First-principles data

CsSb (P212121) | r²SCAN+rVV10 | V$_{zz}$(Sb) -43.99 10²¹ V/m² | EFG asymmetry parameter η at Sb 0.51 | ¹²¹Sb NQR frequency ν$_2$ (±3/2 ↔ ±5/2) 165.5 MHz
Re$_2$WRb$_4$O$_{12}$ (#147) | r²SCAN | E$_{form}$ -2.14 eV atom⁻¹
SnPd$_2$Te$_3$Se$_3$ (#146) | r²SCAN+rVV10 | hyperbolic window width ΔE 0.00 eV | chroma 3 | L* 87 | CIELAB red–green component -2 | b* 3 | minimum ħω_p over polarizations 2.50 eV
MgLi$_2$F$_4$ (#65) | rev-vdW-DF2 | magnetization M 0.00 μB per atom
Ru$_2$BaSb$_2$ (#139), wavelength: 633, thickness: 10 | PBEsol, from the optical spectrum | conduction-electron plasma energy 2.97 eV
CdSb$_2$O$_6$ (#162) | r²SCAN | m*$_{DOS}$,e 0.27 mₑ | smallest principal value of the conduction-band effective mass tensor 0.26 mₑ | m*$_e$ along the heaviest axis 0.31 mₑ | vertical energy gap from the conduction band edge to the next band up 4.15 eV | hole DOS mass 12.73 mₑ | effective hole mass m$_h$* along the direction of smallest mass 1.85 mₑ
VHgAsO$_6$ (#143) | the Bethe-Salpeter equation (on r²SCAN's bands) | BSE binding energy of the lowest singlet exciton 0.271 eV | energy offset ΔE of the lowest optically bright exciton from the lowest singlet state 0.000 meV | total oscillator strength of the first bright excitonic transition 0.39 per nm³ | E(S$_1$) − E(T$_1$) 60.2 meV
β-GaO$_2$H (#31) | r²SCAN | magnetization M 0.00 μB per atom
TlPb3 (Pm-3m) | isotropic Eliashberg theory in PBEsol | superconducting critical temperature T$_c$ from the isotropic Eliashberg equations 4.1 K
MnCuLi$_3$O$_5$ (#12) | r²SCAN+U | magnetization M 0.00 μB per atom
Cd(OH)F (Pmn21) | r²SCAN | total (electronic + ionic) dielectric constant 7.6
Ca$_3$SbAs (#148) | r²SCAN | magnetization M 0.00 μB per atom